Simulation summary

BaAu2SnSe3S in P1 by GW (G₀W₀@r2SCAN) => calculated E_gap 1.97 eV
HfSn2GeO8 in Cmmm, (100) surface, 9.9 Å film by DFT-PBEsol => ionization energy 7.01 eV
Fe3PtNi4 intermetallic in R-3m, neutral Ni vacancy (next to 6 Fe and 6 Ni), 32-atom supercell by HISS (remark: doubtful: the run may have ended in a false, metastable or unconverged electronic or spin state) => D(E) averaged from about 0.4 eV below to about 0.4 eV above EF 0.237 states/eV per atom, spin polarization ratio near the Fermi energy -23.50 %, net magnetic moment of the simulation cell (spin only) 52.78 Bohr magnetons, highest spin moment of any atom 3.385 Bohr magnetons
Ta2W5 intermetallic in R-3m, (0001) slab, slab thickness = 12.9 Å by DFT-r2SCAN => workfunction 4.20 eV
Rb2B2Se7 in P-1, Al incorporated on the B sublattice, site fraction 1/8 by MACE-MPA-0 (machine-learned potential) => energy of substitution -1.53 eV
ordered Cs2Te1.5Se1.5 in P1 by mBJ => hole effective mass mh* harmonically averaged over directions 2.788 mₑ
V2Ru in P-3m1, (10-11) surface, 10.7 Å film by HSE12s => calculated E_gap 0.00 eV
Ca3FeN3 in Cmcm, (001) surface, 12.4 Å film by DFT-HSE06 => net magnetic moment μ 0.43 Bohr magnetons per atom